Computed values

Task: estimate the r2SCAN+rVV10 result for MnGa11Se30 (space group P1).
Answer: density 5.02 g/cm³, energy above competing phases 38 meV/atom and cohesive energy 3.27 eV/atom

Task: estimate the r²SCAN result for Mg3TeO6 (space group R-3).
Answer: density 4.47 g/cm³, energy above competing phases -49 meV/atom and cohesive energy 4.78 eV/atom
When it is measured, the density is 4.45 g/cm³ (single crystal, X-ray density, X-ray diffraction).

Q: What does r²SCAN give for Ba₃Ti₂O₆ (space group I4/mmm)?
A: The density is 5.80 g/cm³, the energy above competing phases is 48 meV/atom, the cohesive energy is 6.05 eV/atom and the states at Fermi level is 0.29 per eV per atom.

Q: What does r2SCAN+U+rVV10 give for CrMo₇Br₁₆Cl₈ (space group Cm)?
A: The density is 4.19 g/cm³ and the energy above competing phases is 42 meV/atom.

Task: estimate the r²SCAN result for Sc₄ON₃ (space group Cmmm) (spin-unpolarized).
Answer: density 4.39 g/cm³, cohesive energy 6.68 eV/atom and states at Fermi level 0.166 per eV per atom

Q: What does r2SCAN+rVV10 give for CuGaSiSe₄ (space group I4̄)?
A: The density is 5.06 g/cm³, the energy above competing phases is 0 meV/atom and the cohesive energy is 3.78 eV/atom.
When CuGaSiSe4 (tetragonal) is measured, the density is 4.74 g/cm³.

Task: estimate the r²SCAN result for orthorhombic BaH₂.
Answer: density 4.17 g/cm³, energy above competing phases -225 meV/atom and cohesive energy 2.87 eV/atom
Measurements on it find a density of 4.21 g/cm³ (C29).

Task: estimate the r²SCAN result for Ti₆PtSb (space group Pm3̄).
Answer: density 7.52 g/cm³, energy above competing phases 5 meV/atom, cohesive energy 5.11 eV/atom and states at Fermi level 0.74 per eV per atom

Q: What does r²SCAN give for ScNb₃N₄ (space group Pm3̄m)?
A: The density is 7.32 g/cm³, the energy above competing phases is 200 meV/atom, the cohesive energy is 6.72 eV/atom and the states at Fermi level is 0.43 per eV per atom.

Task: estimate the r2SCAN+rVV10 result for stannite-type Cu₂ZnSiS₄.
Answer: density 4.09 g/cm³, energy above competing phases -15 meV/atom and cohesive energy 4.05 eV/atom
In the lab, Cu2ZnSiS4 (orthorhombic wurtz-stannite, Pmn21) shows a density of 3.97 g/cm³ (calculated from X-ray cell).

Q: What does r2SCAN+rVV10 give for ZnInAsTe (space group Pmm2)?
A: The density is 5.64 g/cm³, the energy above competing phases is 38 meV/atom and the cohesive energy is 2.88 eV/atom.

Task: estimate the r²SCAN result for Fe₃Pd₅ (space group Cmmm).
Answer: density 10.32 g/cm³, energy above competing phases 19 meV/atom, cohesive energy 4.45 eV/atom and states at Fermi level 0.61 per eV per atom

Task: estimate the GGA-PBEsol result for SmHf₂Rh₃ (space group P4/mmm).
Answer: density 12.44 g/cm³, energy above competing phases 0 meV/atom and states at Fermi level 0.87 per eV per atom

Task: estimate the r²SCAN result for Ag₃BiO₃ (space group I4₁).
Answer: density 8.62 g/cm³, energy above competing phases 3 meV/atom and cohesive energy 3.34 eV/atom

Q: What does r²SCAN give for LaCu₃Zn₂ (space group Cmcm)?
A: The density is 7.57 g/cm³, the energy above competing phases is 14 meV/atom, the cohesive energy is 3.33 eV/atom and the states at Fermi level is 0.37 per eV per atom.

Q: What does r²SCAN give for Ag₂Au₂Zn (space group C2/m)?
A: The density is 13.38 g/cm³, the cohesive energy is 2.91 eV/atom and the states at Fermi level is 0.268 per eV per atom.

Q: What does r2SCAN+rVV10 give for KEuAsSe₃ (space group P2₁/c)?
A: The density is 4.99 g/cm³, the energy above competing phases is 32 meV/atom and the cohesive energy is 3.66 eV/atom.

Task: estimate the r²SCAN result for alpha-quartz-type GaAsO₄.
Answer: density 4.19 g/cm³, energy above competing phases -56 meV/atom and cohesive energy 4.45 eV/atom
Measurements on it find a density of 4.2 g/cm³ (hexagonal).

Q: What does r²SCAN give for Ca2Ga3 (space group Immm)?
A: The density is 4.18 g/cm³, the energy above competing phases is 95 meV/atom, the cohesive energy is 3.02 eV/atom and the states at Fermi level is 0.49 per eV per atom.

Q: What does r²SCAN give for BaAu₃Si (space group I4mm)?
A: The density is 11.09 g/cm³, the energy above competing phases is 26 meV/atom, the cohesive energy is 3.98 eV/atom and the states at Fermi level is 0.44 per eV per atom.

Task: estimate the r²SCAN result for Mg₃(BO₃)₂ (space group Pnnm).
Answer: density 3.10 g/cm³, energy above competing phases -11 meV/atom and cohesive energy 6.03 eV/atom
Experimentally, it has a density of 3.11 g/cm³ (kotoite).

Task: estimate the r²SCAN result for Sc₂(HPO₃)₃ (space group Pnma).
Answer: density 2.75 g/cm³, energy above competing phases 79 meV/atom and cohesive energy 5.34 eV/atom

Task: estimate the r2SCAN+rVV10 result for antiperovskite Ca₃BiN (space group Pm3̄m).
Answer: density 4.95 g/cm³, energy above competing phases -130 meV/atom and cohesive energy 4.05 eV/atom

Q: What does r²SCAN give for NbW₃ (space group Fm3̄m)?
A: The density is 16.40 g/cm³, the energy above competing phases is -7 meV/atom, the cohesive energy is 7.65 eV/atom and the states at Fermi level is 0.42 per eV per atom.